Calculated properties

r2SCAN meta-GGA gives a C–Hf defect pair (C_Al–Hf_Al) in corundum (Al2O3) (energetically preferred configuration in each charge state) (remark: not checked against measurements) a trace of the relaxation volume tensor for q = +2, E_F at the VBM of 13.2 Å³, a defect relaxation volume in charge state +2 at E_F = E_CBM of 29.1 Å³, a formation energy shift per percent of tensile biaxial (001) strain, q = +2, at E_F = E_V of -94 meV/% and a dE_f/dε (uniaxial stress ∥ [100], tensile ε > 0, q = +2, E_F = E_VBM) of -33 meV/%. DD-r2SCAN gives a N–Ta defect pair (N_O–Ta_Sn) in rutile SnO2 [P4_2/mnm, no. 136] (energetically preferred configuration in each charge state) (remark: not checked against measurements) a defect relaxation volume for q = 0 of 0.3 Å³, a formation energy sensitivity to equibiaxial tensile strain in the (001) plane for the defect with charge 0, ∂E_form/∂ε of -16 meV/% and a strain derivative of the defect formation energy under uniaxial tension along [100], charge state 0 of -3 meV/%. r2SCAN meta-GGA predicts that Zr on La's site next to a vacancy of La in hexagonal La2O3 [P-3m1] (in its lowest form at each charge) (remark: not checked against measurements) has a trace of the relaxation volume tensor for q = -3, E_F at the VBM of 3.2 Å³ and a defect relaxation volume in charge state -3 at E_F = E_CBM of 2.3 Å³. r2SCAN meta-GGA predicts that the complex formed by substitutional Mg on the Si site and substitutional vanadium on the Si site in 4H-SiC (energetically preferred configuration in each charge state) (remark: not checked against measurements) has a trace of the relaxation volume tensor for q = -2, E_F at the VBM of 11.8 Å³, a defect relaxation volume in charge state -2 at E_F = E_CBM of 11.1 Å³, a formation energy shift per percent of tensile biaxial (001) strain, q = -2, at E_F = E_V of -251 meV/%, a minimum ∂E_form/∂ε over orientations, uniaxial tension along [100] with lateral relaxation, charge state -2, Fermi level at E_v of -120 meV/% and an upper limit over orientations of the formation energy vs. tensile strain slope, uniaxial stress along [100], charge -2, Fermi energy at the valence band edge of -61 meV/%. r2SCAN meta-GGA gives F_i diffusion in IrSi [Pnma, no. 62] (kick-out configuration with F in place of Si at the energy minimum, taken at the highest saddle for 3D migration, with 2 Si and 3 Ir around F) (remark: rough, from a coarse k-mesh) a relaxation volume of 12.4 Å³. r2SCAN meta-GGA predicts that a Mn–F defect pair (Mn_Ga–F_i) in wurtzite GaN (energetically preferred configuration in each charge state) (remark: not checked against measurements) has a defect relaxation volume for q = 0 of 6.8 Å³, a formation energy sensitivity to equibiaxial tensile strain in the (001) plane for the defect with charge 0, ∂E_form/∂ε of -84 meV/%, a minimum ∂E_form/∂ε over orientations, uniaxial tension along [100] with lateral relaxation, charge state 0 of -38 meV/% and a dE_f/dε for uniaxial stress ∥ [100] (ε > 0 in tension, q = 0, max. over orientations) of -9 meV/%. HSE06 hybrid DFT gives a Ga–Ge defect pair (Ga_Zr–Ge_Zr) in monoclinic ZrO2 (energetically preferred configuration in each charge state) (remark: not checked against measurements) a trace of the relaxation volume tensor for q = -1, E_F at the VBM of -4.6 Å³, a defect relaxation volume in charge state -1 at E_F = E_CBM of -4.0 Å³, a formation energy shift per percent of tensile biaxial (001) strain, q = -1, at E_F = E_V of 229 meV/% and a dE_f/dε (uniaxial stress ∥ [100], tensile ε > 0, q = -1, E_F = E_VBM) of 20 meV/%. DD-r2SCAN gives a Mg–H defect pair (Mg_Al–H_i) in rhombohedral perovskite LaAlO3 (energetically preferred configuration in each charge state) (remark: rough, as the host's stress is far from linear; not checked against measurements) a trace of the relaxation volume tensor for q = -2, E_F at the VBM of 14.8 Å³, a defect relaxation volume in charge state -2 at E_F = E_CBM of 17.5 Å³, a formation energy shift per percent of tensile biaxial (001) strain, q = -2, at E_F = E_V of -292 meV/%, a minimum ∂E_form/∂ε over orientations, uniaxial tension along [100] with lateral relaxation, charge state -2, Fermi level at E_v of -240 meV/% and an upper limit over orientations of the formation energy vs. tensile strain slope, uniaxial stress along [100], charge -2, Fermi energy at the valence band edge of 27 meV/%. DFT (PBEsol) predicts that Ta at an interstitial site in HfSiO4 [I4_1/amd, no. 141] (most stable configuration on the diffusion path) (remark: a rival form or path lies close; not checked against measurements) has a trace of the relaxation volume tensor for q = +2, E_F at the VBM of 13.9 Å³ and a defect relaxation volume in charge state +2 at E_F = E_CBM of 21.2 Å³. r2SCAN meta-GGA gives a Si–Sn defect pair (Si_Hf–Sn_Hf) in monoclinic HfO2 (energetically preferred configuration in each charge state) (remark: not checked against measurements) a trace of the relaxation volume tensor for q = -2, E_F at the VBM of 15.3 Å³, a defect relaxation volume in charge state -2 at E_F = E_CBM of 13.6 Å³, a formation energy shift per percent of tensile biaxial (001) strain, q = -2, at E_F = E_V of -201 meV/% and a dE_f/dε (uniaxial stress ∥ [100], tensile ε > 0, q = -2, E_F = E_VBM) of -227 meV/%. DD-r2SCAN predicts that a C–Zr defect pair (C_Si–Zr_Si) in α-quartz SiO2 (energetically preferred configuration in each charge state) (remark: not checked against measurements) has a defect relaxation volume for q = 0 of -4.2 Å³, a formation energy sensitivity to equibiaxial tensile strain in the (001) plane for the defect with charge 0, ∂E_form/∂ε of 9 meV/%, a minimum ∂E_form/∂ε over orientations, uniaxial tension along [100] with lateral relaxation, charge state 0 of -46 meV/% and a dE_f/dε for uniaxial stress ∥ [100] (ε > 0 in tension, q = 0, max. over orientations) of 88 meV/%. r2SCAN meta-GGA predicts that a Si–Si defect pair (Si_Ga–Si_Ga) in zinc-blende GaP [F-43m, no. 216] (energetically preferred configuration in each charge state) (remark: the pair may not be bound; not checked against measurements) has a trace of the relaxation volume tensor for q = +2, E_F at the VBM of -4.2 Å³, a defect relaxation volume in charge state +2 at E_F = E_CBM of -10.3 Å³, a lower bound over defect orientations of the formation energy change per unit tensile biaxial strain in the (001) plane, charge +2, Fermi level at VBM of 24 meV/%, a largest (most positive) strain derivative of the formation energy among defect orientations, (001) biaxial tension, charge state +2, Fermi level at the valence band maximum of 31 meV/%, a minimum ∂E_form/∂ε over orientations, uniaxial tension along [110] with lateral relaxation, charge state +2, Fermi level at E_v of 12 meV/% and an upper limit over orientations of the formation energy vs. tensile strain slope, uniaxial stress along [110], charge +2, Fermi energy at the valence band edge of 16 meV/%.